Relaxed structures from a DFT study of these cases:
- an O vacancy with added H near the interface of amorphous ZrO2 on amorphous Al2O3
- an O vacancy near the interface of amorphous ZrO2 on amorphous Al2O3

They can include metastable forms and reference structures, such as a clean host or a free molecule. Learned potentials proposed many of the starting structures, and made any amorphous part.

A periodic cell (Al52HO157Zr40, charge -1), relaxed in r2SCAN:
250
Lattice="11 0 0 0 11 0 0 0 23.5601" pbc="T T T"
O 0.708 4.487 0.067
Zr 0.04 6.558 0.125
Al 3.269 7.127 0.093
Zr 4.623 2.211 0.434
O 6.882 7.177 0.397
Zr 1.118 9.464 0.357
O 2.338 0.154 0.54
O 9.61 3.067 0.479
O 3.732 5.411 0.543
Zr 8.138 1.742 0.815
O 10.156 8.379 0.909
Zr 4.484 9.956 1.052
Zr 8.015 8.65 1.187
O 1.696 7.539 1.256
O 4.351 7.773 1.433
O 8.539 10.894 1.433
O 7.421 4.971 1.488
O 0.833 1.911 1.611
O 6.286 9.754 1.76
Zr 5.389 5.822 1.852
O 4.402 1.039 2.008
O 4.991 3.668 1.982
Zr 10.99 3.779 2.104
O 10.349 5.828 2.055
O 0.754 9.863 2.31
O 7.011 1.706 2.616
Zr 2.045 0.579 2.734
O 3.318 9.858 2.736
Zr 10.472 8.051 2.933
O 1.685 4.235 2.953
Zr 8.418 5.497 3.172
Zr 2.933 7.922 3.241
O 8.551 9.09 3.224
O 6.698 6.807 3.294
Zr 7.391 10.793 3.328
O 3.94 6.163 3.373
O 9.519 3.637 3.536
Zr 5.187 2.427 3.59
O 1.214 6.98 3.924
O 3.274 1.63 4.085
O 6.952 4.058 4.185
O 8.956 0.744 4.297
O 0.938 0.783 4.427
O 9.43 6.962 4.423
Zr 2.655 4.923 4.487
O 6.068 9.663 4.49
O 4.399 3.931 4.73
O 10.986 9.047 4.847
Zr 7.467 7.986 4.899
Zr 8.331 2.609 4.978
O 6.398 1.653 5.235
O 3.402 8.372 5.188
Zr 10.367 10.84 5.489
O 1.681 3.422 5.596
O 7.479 6.119 5.817
Zr 0.171 7.192 5.765
O 8.549 9.546 5.775
Zr 2.31 1.473 5.921
Zr 5.91 4.75 5.977
O 1.758 5.885 6.129
Zr 4.762 9.505 6.127
O 4.136 0.474 6.308
O 10.037 2.035 6.268
O 10.261 5.477 6.503
O 4.317 5.973 6.554
O 7.765 3.606 6.687
O 6.422 8.373 6.657
O 1.317 10.913 6.739
O 4.868 3.317 7.215
Zr 0.749 4.21 7.238
Zr 5.775 1.462 7.406
O 1.062 8.089 7.376
O 7.788 0.819 7.618
Zr 8.47 5.432 7.599
Zr 2.971 6.925 7.599
O 9.952 10.501 7.578
Zr 7.841 9.593 7.663
O 1.635 2.417 7.911
O 8.918 7.596 7.951
O 3.7 8.806 7.992
O 5.818 10.392 7.951
O 6.451 5.339 8.069
Zr 9.536 1.648 8.207
O 10.035 3.776 8.439
Zr 0.747 9.885 8.355
O 1.586 5.562 8.573
O 3.984 1.073 8.932
Zr 5.077 4.3 9.024
O 6.168 2.494 9.216
O 0.036 0.812 9.501
O 4.018 6.195 9.504
Zr 4.359 10.12 9.509
O 8.645 5.634 9.642
O 8.482 9.554 9.668
Zr 2.243 1.852 9.781
O 3.203 3.71 9.834
O 2.189 10.449 9.812
Zr 9.454 7.561 9.968
O 0.113 8.766 9.991
O 8.921 2.195 10.112
O 5.799 8.516 10.19
Zr 2.077 5.384 10.533
Zr 9.605 4.07 10.589
O 5.854 0.028 10.684
O 0.82 3.721 10.655
O 2.238 7.462 10.738
Zr 5.594 1.964 11.093
O 5.593 4.111 11.073
O 10.705 6.101 11.099
Zr 4.444 7.375 11.175
Zr 7.265 9.686 11.244
Zr 10.146 0.87 11.414
Zr 1.62 9.238 11.437
O 3.687 1.635 11.492
O 3.755 9.29 11.465
O 8.423 7.883 11.652
O 1.266 1.425 11.779
O 8.202 0.398 11.983
O 8.251 4.476 12.145
O 10.153 2.721 12.274
Al 6.534 4.878 12.274
O 3.274 5.811 12.29
O 6.133 6.605 12.275
O 10.905 10.117 12.295
Al 0.85 3.182 12.375
Al 2.715 1.242 12.933
Al 10.674 6.269 12.872
O 6.422 2.109 12.956
O 0.633 4.805 13.226
Al 7.531 7.382 13.162
H 0.661 7.561 13.189
O 6.949 9.128 13.226
O 2.093 10.42 13.376
Al 8.086 1.36 13.537
O 2.194 2.921 13.542
O 9.046 6.31 13.714
O 4.178 0.651 13.895
O 9.774 0.723 13.91
Al 3.068 6.355 13.931
O 6.636 4.624 14.031
Al 0.272 10.661 14.046
Al 8.407 4.548 14.121
O 3.569 8.093 14.109
Al 5.587 1.526 14.427
Al 3.551 9.968 14.412
O 8.635 2.826 14.477
O 7.009 0.49 14.752
O 4.513 5.853 14.797
Al 1.504 4.026 14.855
O 6.792 7.311 14.948
Al 6.863 9.733 14.876
O 0.858 1.165 15.047
Al 10.204 2.09 15.101
O 2.015 5.752 15.241
Al 4.976 7.574 15.244
Al 5.527 4.587 15.365
O 5.172 9.476 15.412
O 10.813 9.613 15.396
O 10.819 3.795 15.493
O 5.243 2.837 15.57
O 8.224 9.172 15.851
O 8.412 5.176 15.982
O 2.98 10.649 15.953
Al 8.207 7.292 16.112
Al 2.177 1.24 16.221
O 2.372 3.11 16.164
O 9.982 7.048 16.376
O 9.646 1.198 16.531
Al 10.208 5.138 16.605
Al 9.332 10.398 16.555
Al 0.056 8.426 16.682
O 4.362 7.421 16.89
Al 2.214 6.18 17.001
O 5.896 4.869 17.105
Al 4.336 10.229 17.156
O 5.218 0.71 17.258
Al 5.492 2.364 17.322
O 1.631 7.863 17.309
Al 7.667 4.593 17.54
O 0.682 5.448 17.521
O 7.235 2.787 17.574
O 7.382 7.144 17.706
Al 8.517 1.613 17.787
O 10.347 9.657 17.819
O 8.031 10.933 17.84
O 2.445 1.46 17.928
Al 2.525 3.302 17.953
O 3.186 5.129 18.039
Al 5.65 7.624 18.048
O 9.55 4.282 18.086
O 5.594 9.358 18.211
O 2.999 10.013 18.393
O 4.372 3.104 18.547
Al 4.886 4.937 18.63
Al 2.154 8.597 18.849
Al 6.968 10.146 18.969
O 1.137 3.492 19.108
Al 0.13 5.007 19.217
O 7.628 5.061 19.274
O 9.16 1.988 19.354
O 5.316 6.543 19.363
Al 10.68 10.312 19.446
Al 2.666 0.442 19.452
Al 8.03 6.884 19.484
O 9.773 6.752 19.604
O 0.839 0.569 19.748
Al 8.807 3.769 19.791
O 7.69 8.744 19.765
O 0.693 8.919 19.789
O 1.159 6.183 20.124
O 3.062 7.874 20.14
O 6.703 0.381 20.27
O 2.718 1.96 20.446
Al 0.962 2.255 20.369
O 5.315 4.37 20.39
Al 3.947 3.166 20.58
Al 0.029 7.486 20.554
O 9.431 10.684 20.607
Al 8.278 1.199 20.746
O 10.245 4.214 20.72
O 3.729 10.595 20.751
Al 2.707 6.277 21.001
O 7.833 2.969 21.059
Al 5.691 6.006 21.161
O 7.275 6.848 21.206
O 2.978 4.493 21.337
Al 5.265 0.229 21.44
Al 3.955 8.832 21.376
Al 7.227 8.586 21.488
O 5.045 2.162 21.559
O 5.652 9.317 21.646
Al 6.362 3.365 21.835
O 4.32 6.91 21.916
O 0.417 2.377 22.064
O 0.051 8.021 22.222
Al 9.47 10.501 22.388
O 8.438 0.923 22.501
Al 10.33 3.836 22.533
O 6.319 4.97 22.544
O 1.948 6.34 22.637
O 8.353 9.175 22.672
O 9.381 5.49 22.916
O 3.115 8.898 23.018
O 0.04 10.931 23.038
Al 2.485 4.529 23.112
O 5.089 0.308 23.212
O 2.752 2.757 23.415
Al 7.681 5.689 23.413
Al 1.252 1.504 23.453
O 6.563 2.626 23.491

A periodic cell (Al52HO157Zr40, charge +3), relaxed in r2SCAN:
250
Lattice="11 0 0 0 11 0 0 0 23.5601" pbc="T T T"
O 0.681 4.479 0.148
Al 3.255 7.109 0.113
Zr 10.991 6.527 0.164
Zr 4.614 2.206 0.418
Zr 1.093 9.435 0.35
O 9.586 3.066 0.526
O 7.003 7.215 0.496
O 2.304 0.114 0.571
O 3.7 5.393 0.585
Zr 8.114 1.747 0.824
O 10.04 8.264 1.019
Zr 7.976 8.872 1.051
Zr 4.444 9.957 1.073
O 1.605 7.535 1.323
O 8.547 10.888 1.429
O 4.328 7.758 1.458
O 0.828 1.915 1.644
O 7.416 4.974 1.572
O 6.274 9.778 1.785
Zr 5.346 5.774 1.861
O 4.32 1.033 1.997
O 4.98 3.642 1.998
Zr 10.972 3.761 2.14
O 10.181 5.837 2.105
O 0.72 9.822 2.361
O 6.948 1.595 2.614
Zr 2.057 0.576 2.742
O 3.304 9.839 2.78
O 1.618 4.301 3.013
Zr 10.614 8.086 2.998
O 8.48 8.909 3.103
Zr 8.297 5.352 3.346
Zr 2.965 7.914 3.305
O 3.941 6.138 3.405
O 6.643 6.715 3.353
Zr 7.419 10.744 3.437
Zr 5.174 2.359 3.566
O 9.474 3.609 3.572
O 1.204 7.085 3.961
O 9.059 0.776 4.114
O 3.304 1.547 4.118
O 6.917 3.938 4.186
O 0.939 0.824 4.406
O 9.388 6.964 4.379
O 5.985 9.568 4.444
Zr 2.65 4.944 4.537
O 4.37 3.861 4.71
Zr 7.434 7.941 4.847
O 10.861 9.017 4.902
Zr 8.314 2.509 4.973
O 6.448 1.478 5.198
O 3.412 8.319 5.304
Zr 10.383 10.891 5.425
O 1.738 3.418 5.636
O 8.391 9.766 5.575
O 7.505 5.997 5.674
Zr 2.342 1.472 5.928
Zr 5.814 4.729 5.946
Zr 10.97 7.17 5.921
O 1.644 5.919 6.112
Zr 4.782 9.531 6.136
O 9.977 1.952 6.231
O 10.233 5.246 6.34
O 4.127 0.499 6.415
O 4.199 5.906 6.448
O 7.672 3.497 6.697
O 6.486 8.354 6.652
O 1.291 10.933 6.674
O 4.836 3.336 7.228
Zr 0.804 4.213 7.237
O 1.102 8.143 7.343
Zr 5.796 1.525 7.442
Zr 8.454 5.295 7.445
Zr 2.939 7.01 7.485
Zr 7.83 9.707 7.533
O 9.935 10.469 7.524
O 9.311 7.463 7.583
O 7.791 0.823 7.665
O 6.393 5.41 7.94
O 5.844 10.407 7.926
O 1.631 2.387 7.96
O 3.733 8.835 7.998
Zr 9.576 1.588 8.195
Zr 0.784 9.937 8.31
O 10.068 3.71 8.377
O 1.573 5.643 8.544
Zr 5.09 4.395 9.032
O 4.131 1.168 9.126
O 6.218 2.605 9.187
O 8.597 5.619 9.448
O 10.991 0.744 9.531
O 8.382 9.286 9.525
Zr 4.413 10.128 9.512
O 3.919 6.336 9.572
Zr 9.536 7.532 9.678
O 2.232 10.539 9.73
Zr 2.292 1.946 9.842
O 3.222 3.787 9.799
O 0.139 8.781 9.905
O 8.883 2.173 10.054
O 5.768 8.517 10.276
Zr 9.609 4.025 10.393
Zr 2.02 5.502 10.516
O 5.96 0.035 10.689
O 0.83 3.784 10.665
O 10.653 6.119 10.811
Zr 5.539 1.982 11.016
O 5.703 4.15 11.042
O 2.108 7.503 11.151
Zr 7.29 9.621 11.207
Zr 4.366 7.427 11.296
Zr 10.136 0.889 11.434
Zr 1.626 9.401 11.388
O 3.744 9.39 11.417
O 3.646 1.776 11.607
O 8.627 7.654 11.695
O 1.214 1.51 11.852
O 8.253 0.319 11.967
O 8.404 4.827 12.053
O 10.045 2.809 12.164
Al 6.598 4.949 12.25
O 3.278 5.675 12.27
Al 9.652 6.208 12.319
O 6.088 6.647 12.316
O 10.906 10.099 12.299
Al 0.707 3.3 12.384
O 6.428 2.08 12.885
Al 2.638 1.368 13.025
O 0.109 5.141 13.009
O 6.985 9.139 13.191
Al 7.411 7.412 13.268
O 2.085 10.443 13.367
Al 8.082 1.362 13.503
O 2.013 3.16 13.568
O 9.841 0.807 13.844
H 0.358 5.436 13.894
Al 3.113 6.244 13.9
O 8.825 6.41 13.91
O 4.071 0.765 14.006
O 6.658 4.617 13.994
O 3.553 8.023 14.014
Al 0.288 10.674 14.05
Al 8.386 4.592 14.313
Al 5.585 1.55 14.395
O 8.657 2.856 14.442
Al 3.524 9.989 14.415
O 7.004 0.489 14.708
O 4.512 5.819 14.835
Al 6.833 9.734 14.871
O 0.927 1.2 15.047
O 6.699 7.371 15.011
Al 10.221 2.111 15.097
Al 1.616 3.905 15.137
O 1.975 5.686 15.178
Al 4.9 7.583 15.251
O 5.117 9.477 15.33
Al 5.567 4.583 15.381
O 10.81 9.619 15.381
O 10.861 3.832 15.473
O 5.309 2.846 15.563
O 8.214 9.188 15.834
O 2.914 10.531 15.992
O 8.418 5.147 16.052
Al 8.198 7.328 16.114
Al 2.202 1.139 16.3
O 2.533 2.996 16.259
O 9.974 7.059 16.414
O 9.648 1.212 16.506
Al 9.312 10.41 16.564
Al 10.227 5.187 16.667
Al 0.056 8.445 16.698
O 4.265 7.408 16.895
Al 2.288 6.209 17.021
O 5.898 4.883 17.125
O 5.163 0.699 17.209
Al 4.284 10.21 17.198
Al 5.502 2.341 17.32
O 1.616 7.863 17.336
O 0.747 5.431 17.51
O 7.239 2.794 17.571
Al 7.652 4.599 17.593
O 7.362 7.132 17.702
Al 8.528 1.634 17.785
O 10.355 9.691 17.815
O 8.013 10.96 17.818
O 2.436 1.4 18.001
O 3.21 5.089 18.049
Al 5.614 7.594 18.036
Al 2.589 3.238 18.054
O 9.591 4.325 18.135
O 5.585 9.337 18.156
O 2.992 9.991 18.465
O 4.417 3.073 18.595
Al 4.902 4.915 18.669
Al 2.123 8.58 18.897
Al 6.939 10.164 18.932
O 1.159 3.475 19.131
Al 0.166 4.986 19.23
O 7.62 5.065 19.308
O 9.137 2.023 19.358
O 5.295 6.541 19.379
Al 2.65 0.416 19.533
Al 8.01 6.899 19.488
Al 10.674 10.326 19.451
O 9.742 6.784 19.653
O 7.665 8.769 19.729
O 0.83 0.567 19.824
Al 8.821 3.797 19.831
O 0.659 8.922 19.829
O 1.138 6.192 20.153
O 3.039 7.867 20.19
O 6.669 0.386 20.261
Al 0.956 2.261 20.414
O 2.72 1.966 20.487
O 5.312 4.382 20.457
Al 3.947 3.169 20.648
Al 0.001 7.491 20.604
O 9.401 10.728 20.573
Al 8.235 1.234 20.734
O 10.274 4.202 20.754
O 3.712 10.59 20.822
Al 2.68 6.273 21.041
O 7.83 3.001 21.092
Al 5.679 6.035 21.2
O 7.251 6.885 21.212
O 2.958 4.493 21.381
Al 7.22 8.623 21.434
Al 3.94 8.827 21.415
Al 5.261 0.226 21.467
O 5.048 2.173 21.627
O 5.644 9.317 21.693
Al 6.361 3.413 21.869
O 4.299 6.917 21.972
O 0.406 2.373 22.114
O 0.042 8.034 22.298
Al 9.488 10.572 22.328
O 8.419 0.953 22.503
Al 10.312 3.817 22.563
O 6.311 5.018 22.615
O 8.366 9.239 22.608
O 1.915 6.327 22.685
O 9.369 5.471 22.935
Al 2.453 4.517 23.149
O 3.076 8.886 23.066
O 0.025 10.924 23.068
O 5.097 0.298 23.248
O 2.733 2.743 23.444
Al 1.243 1.496 23.482
O 6.562 2.665 23.529
Al 7.694 5.69 23.485

A periodic cell (Al52HO157Zr40, net moment 1 μB), relaxed in r2SCAN:
250
Lattice="11 0 0 0 11 0 0 0 23.5601" pbc="T T T"
O 0.696 4.494 0.136
Al 3.268 7.12 0.086
Zr 0.011 6.544 0.163
Zr 4.616 2.232 0.42
Zr 1.105 9.45 0.376
O 9.596 3.082 0.516
O 3.714 5.394 0.548
O 7.067 7.235 0.505
O 2.304 0.134 0.565
Zr 8.119 1.768 0.825
O 10.085 8.275 1.045
Zr 4.474 9.964 1.047
Zr 8.02 8.899 1.07
O 1.657 7.536 1.266
O 4.368 7.757 1.415
O 8.597 10.914 1.405
O 0.84 1.929 1.65
O 7.427 4.969 1.591
O 6.303 9.805 1.767
Zr 5.345 5.772 1.87
O 4.328 1.049 1.986
O 4.991 3.647 1.992
O 10.211 5.85 2.107
Zr 10.993 3.789 2.156
O 0.752 9.801 2.384
O 6.944 1.589 2.574
O 3.322 9.851 2.716
Zr 2.075 0.585 2.752
O 1.614 4.307 3.059
Zr 10.636 8.046 3.052
O 8.49 8.926 3.114
Zr 2.973 7.912 3.263
Zr 8.284 5.336 3.398
O 3.937 6.123 3.37
O 6.639 6.701 3.361
Zr 7.42 10.768 3.474
Zr 5.18 2.36 3.58
O 9.487 3.596 3.57
O 1.243 7.058 3.908
O 3.293 1.577 4.106
O 9.084 0.753 4.151
O 6.933 3.911 4.199
O 0.964 0.761 4.439
O 9.386 6.95 4.386
O 6.021 9.549 4.441
Zr 2.66 4.973 4.598
O 4.399 3.883 4.692
Zr 7.445 7.939 4.863
Zr 8.349 2.497 5.013
O 10.878 8.962 4.957
O 6.497 1.415 5.122
O 3.423 8.366 5.179
Zr 10.397 10.845 5.491
O 1.799 3.397 5.648
O 8.423 9.726 5.598
O 7.524 5.97 5.672
Zr 2.331 1.415 5.96
Zr 5.828 4.74 5.965
O 1.598 5.912 6.143
Zr 10.899 7.146 6.057
Zr 4.77 9.476 6.138
O 4.14 0.446 6.306
O 10.012 1.956 6.267
O 10.191 5.163 6.283
O 4.162 5.907 6.41
O 7.68 3.468 6.701
O 6.503 8.319 6.65
O 1.282 10.869 6.733
O 4.857 3.306 7.204
Zr 0.739 4.141 7.223
O 1.113 8.102 7.417
Zr 5.758 1.476 7.472
Zr 8.487 5.257 7.524
O 9.914 10.459 7.55
Zr 2.904 6.919 7.613
O 9.373 7.326 7.617
Zr 7.81 9.72 7.558
O 7.781 0.834 7.67
O 1.558 2.321 7.921
O 6.422 5.364 7.944
O 5.83 10.381 7.886
O 3.758 8.759 7.956
Zr 9.562 1.618 8.257
O 10.005 3.738 8.423
Zr 0.738 9.884 8.415
O 1.509 5.513 8.535
O 4.05 1.085 8.915
Zr 5.097 4.331 9.04
O 6.211 2.534 9.208
O 10.984 0.72 9.526
O 4.014 6.155 9.45
O 8.369 9.274 9.476
Zr 4.365 10.082 9.515
O 8.596 5.593 9.554
O 3.226 3.684 9.741
Zr 2.276 1.833 9.789
O 2.221 10.466 9.761
Zr 9.471 7.465 9.899
O 0.056 8.714 9.971
O 8.924 2.176 10.123
O 5.75 8.518 10.195
Zr 2.123 5.381 10.479
O 5.934 0.035 10.586
O 0.846 3.711 10.638
Zr 9.595 4.056 10.603
O 2.259 7.456 10.554
Zr 5.626 1.943 11.072
O 5.577 4.102 11.075
O 10.658 6.057 11.076
Zr 4.347 7.406 11.239
Zr 7.262 9.605 11.176
O 3.767 9.364 11.435
Zr 10.178 0.844 11.465
O 3.718 1.642 11.478
Zr 1.616 9.178 11.477
O 8.456 7.841 11.604
O 1.301 1.426 11.761
O 8.237 0.322 11.954
O 8.238 4.474 12.124
O 10.174 2.727 12.263
Al 6.517 4.875 12.28
O 3.2 5.808 12.295
O 6.123 6.595 12.277
O 10.927 10.112 12.335
Al 0.875 3.195 12.363
Al 10.666 6.259 12.849
Al 2.741 1.236 12.926
O 6.467 2.095 12.923
Al 7.537 7.365 13.128
H 0.679 7.557 13.092
O 0.62 4.803 13.235
O 6.961 9.113 13.176
O 2.112 10.456 13.425
Al 8.112 1.335 13.513
O 2.199 2.916 13.55
O 9.044 6.302 13.702
O 4.23 0.649 13.855
O 9.808 0.742 13.892
Al 3.051 6.389 13.931
O 6.628 4.597 14.038
Al 8.403 4.545 14.135
O 3.6 8.113 14.121
Al 0.308 10.672 14.075
Al 5.625 1.531 14.397
Al 3.585 9.996 14.427
O 8.644 2.82 14.46
O 7.029 0.474 14.73
O 4.507 5.845 14.776
Al 6.875 9.708 14.841
Al 1.5 4.054 14.852
O 6.799 7.33 14.933
O 0.858 1.185 15.087
Al 10.213 2.108 15.104
O 2.005 5.79 15.247
Al 4.984 7.571 15.241
Al 5.502 4.568 15.366
O 5.193 9.486 15.428
O 10.824 9.626 15.413
O 10.821 3.812 15.512
O 5.251 2.797 15.591
O 8.233 9.181 15.843
O 8.417 5.186 15.983
O 3.052 10.74 15.965
Al 8.208 7.308 16.104
Al 2.188 1.296 16.233
O 2.385 3.16 16.174
O 9.981 7.062 16.386
O 9.646 1.213 16.527
Al 10.224 5.166 16.615
Al 9.329 10.413 16.558
Al 0.055 8.439 16.697
O 4.335 7.384 16.878
Al 2.249 6.219 17.008
O 5.876 4.873 17.106
Al 4.336 10.277 17.196
O 1.627 7.891 17.34
Al 5.506 2.378 17.362
O 5.277 0.712 17.46
Al 7.658 4.635 17.539
O 0.706 5.476 17.532
O 7.247 2.826 17.57
O 7.362 7.149 17.692
Al 8.52 1.643 17.778
O 10.344 9.672 17.829
O 8.027 10.965 17.829
O 2.471 1.511 17.942
Al 2.523 3.352 17.966
Al 5.622 7.617 18.036
O 9.566 4.349 18.117
O 3.19 5.153 18.073
O 5.549 9.34 18.215
O 2.969 10.045 18.405
O 4.39 3.138 18.599
Al 4.896 4.957 18.656
Al 2.131 8.628 18.881
Al 6.902 10.215 18.916
O 1.143 3.521 19.132
Al 0.135 5.03 19.221
O 7.61 5.099 19.276
O 9.136 2.042 19.35
O 5.303 6.564 19.38
Al 10.678 10.35 19.436
Al 2.663 0.479 19.458
Al 8.009 6.933 19.472
O 0.836 0.61 19.745
O 9.742 6.822 19.652
O 7.662 8.815 19.715
Al 8.8 3.82 19.799
O 0.679 8.961 19.844
O 1.129 6.22 20.152
O 3.049 7.896 20.164
O 6.684 0.407 20.281
Al 0.963 2.285 20.389
O 2.717 1.978 20.479
O 5.324 4.411 20.459
Al 3.949 3.189 20.587
Al 0.007 7.526 20.602
O 9.429 10.759 20.582
Al 8.245 1.258 20.73
O 10.244 4.233 20.745
O 3.728 10.613 20.765
Al 2.687 6.291 21.008
O 7.814 3.024 21.066
Al 5.698 6.06 21.193
O 7.258 6.925 21.192
O 2.96 4.507 21.344
Al 5.255 0.264 21.449
Al 7.229 8.663 21.422
Al 3.946 8.858 21.39
O 5.041 2.2 21.596
O 5.645 9.342 21.698
Al 6.352 3.441 21.854
O 4.305 6.934 21.948
O 0.408 2.391 22.093
O 0.039 8.049 22.299
Al 9.497 10.604 22.337
O 8.435 0.989 22.495
Al 10.314 3.837 22.555
O 6.343 5.048 22.61
O 8.378 9.268 22.605
O 1.926 6.336 22.653
O 9.382 5.487 22.942
O 3.088 8.909 23.04
Al 2.461 4.53 23.114
O 0.039 10.941 23.069
O 5.087 0.33 23.227
O 2.733 2.758 23.428
Al 1.243 1.513 23.481
O 6.562 2.68 23.505
Al 7.716 5.693 23.519
